When AuCuTl2I6 (I4/mmm, no. 139) is calculated with GGA-PBEsol, the cell volume per atom is 35 Å³ per atom. We ran MACE-MPA-0 (machine-learned potential) on Ba2Cs2PAs (P4mm, no. 99) and found that its cell volume per atom is 44 Å³ per atom. When AlInPSb (P21/m, no. 11) (+2% (001) biaxial strain) is calculated with HSE, the cell volume per atom is 23 Å³ per atom. When Ir3MoHf4 (I4/mmm, no. 139) is calculated with MS1, the cell volume per atom is 17 Å³ per atom. When ZnSn2MgO4 (Imm2, no. 44) is calculated with HSE06+D3, the cell volume per atom is 17 Å³ per atom. We ran GGA-PBEsol on TcNa2RbO4 (I-4, no. 82) and found that its cell volume per atom is 17 Å³ per atom. When VSTe (P2/m, no. 10) is calculated with rVV10, the cell volume per atom is 22 Å³ per atom. We ran r2SCAN+D3(BJ)+SOC on SrAuIn3 (I4mm) and found that its cell volume per atom is 26 Å³ per atom.